Simulation summary

WMoS4, sheet, -0.75% uniaxial strain in its plane, at right angles to a shortest lattice vector by DFT-PBE → in-plane transverse strain 0.173 %
ReMoS4, sheet, +1.6% uniaxial strain in its plane, at right angles to a shortest lattice vector by DFT-PBEsol → in-plane transverse strain -0.254 %
ordered PbS0.5Se0.5, two-dimensional (2D) nanosheet, uniaxial ε = +2% along the shortest lattice translation by DFT-PBEsol → in-plane transverse strain -1.211 %
Mo2SeTe3, sheet, +0.5% uniaxial strain along a shortest lattice vector by DFT-PBE → in-plane transverse strain -0.116 %
HfSnSeS3, sheet, +1% uniaxial strain along a shortest lattice vector by DFT-PBEsol → in-plane transverse strain -0.273 %
HfSnS2Te2, sheet, -3% uniaxial strain in its plane, at right angles to a shortest lattice vector by DFT-PBEsol → in-plane transverse strain 0.913 %
ordered Sn0.5Ge0.5S2, two-dimensional (2D) nanosheet, uniaxial strain εyy = +2%, y in-plane and ⊥ shortest lattice vector by DFT-PBE → in-plane transverse strain -0.480 %
MoReS3Se, two-dimensional (2D) nanosheet, uniaxial ε = -0.75% along the shortest lattice translation by DFT-PBEsol → in-plane transverse strain 0.197 %
HfZrS4, sheet, +3% uniaxial strain in its plane, at right angles to a shortest lattice vector by DFT-PBE → in-plane transverse strain -0.490 %
BiSe4Ta, two-dimensional (2D) nanosheet, uniaxial strain εyy = -1%, y in-plane and ⊥ shortest lattice vector by DFT-PBE → in-plane transverse strain 0.376 %
BiIn2SbTe6, two-dimensional (2D) nanosheet, uniaxial ε = +1% along the shortest lattice translation by DFT-PBE → in-plane transverse strain -0.472 %
gallium monotelluride, two-dimensional (2D) nanosheet, uniaxial strain εyy = +1%, y in-plane and ⊥ shortest lattice vector by DFT-PBEsol → in-plane transverse strain -0.202 %